First-principles data

[rev-vdW-DF2 with HSE06 band edges] ordered Mg₀.₅Zn₀.₅O (Pmc2₁, no. 26), point defect Hf_{Zn}, ordered compound, μ_i set to the pure elements (remark: not checked against measurements): defect formation energy at mid-gap = -4.85 eV, lowest-formation-energy charge state at midgap = 2 e
[BEEF-vdW on rescaled rev-vdW-DF2 geometries] interstitial carbon impurity just beneath the (110) face of niobium, most stable subsurface site at depths of 2.15 to 4.3 Å, 1.6 C per nm² (remark: the same calculation in rev-vdW-DF2 missed its lab check on pure metals): absorption energy (C referenced to gas-phase CH₄ − 2 H₂, negative = exothermic) = 0.37 eV, energy relative to the C adatom = -0.06 eV
[PBE0-D3(BJ)//ωB97X-D3(BJ)] gaseous c-C3F6, name: hexafluorocyclopropane (remark: this method's mean absolute error is over its lab check's limit): electron affinity E(optimized neutral) − E(optimized anion) = 0.33 eV
[ωB97M-V//ωB97X-D3(BJ)] the gas-phase dissociation NbF5⁺ → NbF4 + F⁺ (remark: not checked against measurements): 0 K dissociation energy = 9.44 eV
[r2SCAN on HSE06 geometries] bixbyite In2O3 (Ia-3), interstitial N, charge +1, spin 1, about C1 symmetry, nucleus: In with 5 O at 2.08 to 2.20 Å and 1 N at 2.25 Å, 2.25 Å from the atom with the most spin: indium-115 quadrupole coupling constant eQV_zz/h = 153 MHz, net unpaired spin inside the atomic Voronoi polyhedron = 0.023 electrons
[r2SCAN] CuAl2 (I4/mcm), Ti on Al's site, θ phase structure, 96-site supercell: atomic magnetic moment of titanium = 0.14 μ_B
[ωB97M(2)//PBE0-D3(BJ)] the gas-phase reaction SeH(nPr) → SeH2 + propene (remark: not checked against measurements): reaction enthalpy ΔH_r at T = 298 K = 78.4 kJ mol⁻¹
[PBEsol] B2 AlNi, point defect Ru_{Ni} (remark: not checked against measurements): formation energy relative to the unstrained crystal at -1.5% hydrostatic volume strain = 60 meV, formation energy relative to the unstrained crystal at +1.5% hydrostatic volume strain = -56 meV, strain-induced change in formation energy, (001) biaxial strain of -2% = 65 meV, strain-induced change in formation energy, (001) biaxial strain of +2% = -54 meV, formation energy relative to the unstrained crystal at -1% strain under [100] uniaxial stress = 9 meV, formation energy relative to the unstrained crystal at +1% strain under [100] uniaxial stress = -7 meV
[RPBE] non-defect Si-O bond near the interface of a-SiO₂ covered by a-HfO₂, 1.3 Å into the amorphous SiO2 from interface 1, total charge 0, reaction: Si-O + a free H atom → Si• + H-O (remark: one path at one site in one model; the bonds that change differ from those named; the path may cross electronic states; an end point may not be fully relaxed; more than one step, with one saddle converged; not checked against measurements): energy of the transition state relative to the neutral site alone and a free H atom = 1.95 eV
[scalar-relativistic ωB97M-V] isolated neutral Y–Sn atom pair, lowest electronic state found, head-on collision, vs. center-of-mass energy (remark: not checked against measurements): distance of closest approach at 1 eV = 2.185 Å, distance of closest approach at 3 eV = 2.041 Å, distance of closest approach at 10 eV = 1.799 Å, distance of closest approach at 30 eV = 1.531 Å, distance of closest approach at 100 eV = 1.215 Å, distance of closest approach at 300 eV = 0.942 Å
[HSE06] Si, point defect Nᵢ, total spin moment of 1 μB in the 0 charge state and 0 μB in the -1 charge state, with a metastable structure in the 0 charge state (remark: such energies were too low in their lab check): vertical PL energy, conduction band electron captured by the defect at q = 0 = 0.64 eV, vertical optical transition energy for electron ionization at q = -1 = 0.92 eV, vertical emission energy for radiative hole capture at charge state -1 = 0.22 eV, vertical photoionisation energy for hole release from charge state 0 = 0.50 eV
[PBE0-D3(BJ)/SMD//B3LYP-D4 with no outer waters] the aqueous equilibrium [In(H2O)6]³⁺ + S2O3²⁻ ⇌ [In(S2O3)(H2O)5]⁺ + H2O, ligand, in any protonation state: thiosulfate (remark: the same calculation in ωB97M-V/SMD missed its lab check; the method's mean absolute error on like measurements is 8.8 log units): log₁₀ K_bind (25 °C) = 20.8
[HSE06] La,Ce-codoped polar orthorhombic (Pca2_1) Hf₀.₅Zr₀.₅O₂ with La on 12.5% and Ce on 6.25% of the cation sites and compensating vacancies on 3.12% of the O sites, no applied stress, one SQS realization with cell contents Hf₁₃Zr₁₃La₄Ce₂O₆₂ (remark: the polar phase is strongly distorted): ⟨ε^S⟩, static relative permittivity = 27.2, static relative permittivity ε_r along the long axis a at constant strain = 23.3, static dielectric constant along b at fixed strain = 27.4, low-frequency dielectric constant along [001], the polar axis, at constant strain = 30.8
[PBE0-D3(BJ)//ωB97X-D3(BJ)] reactant complex for gas-phase oxidative addition of CH₄ to RhCl(PF₃)₂ to give RhH(CH₃)Cl(PF₃)₂, singlet spin state (remark: not checked against measurements): ΔH(298 K) relative to separated reactants = -42.2 kJ mol⁻¹
[r2SCAN] Te-doped Ge (Fd-3m, 8.1×10²⁰ cm⁻³, 1.85 at.% substitutional Te), periodic array of neutral dopants, at the undoped r2SCAN lattice, conduction band edge taken at L (remark: the same calculation in HSE06 missed its lab check): spin-orbit-induced relative change in m*_opt of the undoped host at equivalent rigid-band electron doping = 0.0 %
[one-shot HSE06 on r2SCAN+rVV10 orbitals and geometries] isolated slab with 12 metal-atom layers built from bulk antipolar Pbca ZrO₂ in the (100) orientation, indices in the a, b, c = 10.1, 5.3, 5.1 Å setting, adsorbate-free (remark: not checked against measurements; the k-mesh can miss a band edge): mean IE of the two faces = 8.13 eV, electron affinity averaged over both surfaces = 2.88 eV, calculated E_gap (counting any surface states) = 5.25 eV
[r2SCAN-D4/SMD//B3LYP-D4] wet-chemical oxidation of the germanium–silicon bond in GeH(SiH₃)F–SiH₃ (SiGe cluster model) by aqueous peracetic acid, 3 extra explicit H2O, [etchant] = 1 M, multistep oxidation pathway (remark: this method missed its lab check; ωB97M-V's barriers for Ge and SiGe are far above those from measured etch rates): Δ‡G at 25 °C (greatest increase from the reactants or any preceding local minimum) = 59.3 kJ mol⁻¹, decadic logarithm of the Eyring–Polanyi rate per bond in s⁻¹ at 25 °C with etchant at 1 mol dm⁻³ = 2.4
[r2SCAN+rVV10] a free-standing (011) film of 8 cation layers cut from polar orthorhombic (Pca21) HfO2, polar axis c, with 1 HF taken up on each face per 37 Å² cell (remark: not checked against measurements; it may have no barrier to the lower form; only metastable): mean bond length of F bound to 1 cation (at the polarization's negative face) = 1.91 Å, mean Bader charge of F bound to 1 cation (at the polarization's negative face) = -0.69 e, mean d(M–O_2c) at the P⁻ surface = 2.01 Å, average Bader charge of O bonded to 2 cations at the negative polar face = -1.26 e, mean d(M–O_3c) at the P⁻ surface = 2.08 Å, average Bader charge of O bonded to 3 cations at the negative polar face = -1.29 e
[RPBE//rev-vdW-DF2] the reaction CC(C)O* → CCO* + C* on Mo(110): energy barrier for the surface reaction from the adsorbed initial state = 0.42 eV
[rev-vdW-DF2 with HSE06 band edges] HfZrO4 (Cmmm), interstitial As, with the pure elements as reservoirs (remark: a lower state may be missing; the guest may have taken a host atom's site; not checked against measurements): defect formation energy at mid-gap = 3.46 eV, lowest-formation-energy charge state at midgap = 3 e
[PBE0-D3(BJ)//ωB97X-D3(BJ)] gas-phase dissociative ionization e⁻ + GaCl2(NEt2) → GaCl2 + NEt2⁺ (rearranged) + 2 e⁻ (remark: not checked against measurements): thermochemical reaction threshold ΔE(0 K) = 8.15 eV
[RPBE] diffusion of the Mo vacancy along the coincidence interface of tetragonal MoSi2(110) with bcc Ta(110), 3:7 coincidence cell, rotation angle 24.7°, Ta strained by 1.4% and -3.1% (remark: the same calculation in r2SCAN missed its lab check; an idealized interface): [1̄11] migration barrier = 3.53 eV, in-plane migration barrier perpendicular to [1̄11] = 3.57 eV, lowest-direction migration energy relative to bulk = -1.80 eV, migration barrier in the easiest direction minus the bulk's, plus the segregation energy = -2.80 eV
[r2SCAN-D4//ωB97X-D3(BJ)] gas-phase dissociative electron attachment e⁻ + SiPhCl3 → SiPhCl2⁻ + Cl (remark: not checked against measurements): thermochemical reaction threshold ΔE(0 K) = 2.48 eV
[RPBE//r2SCAN+rVV10] otherwise clean Si(001)-2×1, with one P atom in the nearest like top site that isn't bonded to the site, reaction Cl* + H* → HCl(g) (recombinative desorption) at the two atoms of one dimer (Si-Cl and Si-H), 2.36 nm² cell (remark: not checked against measurements): energy change of reaction, final state = separated products = 2.38 eV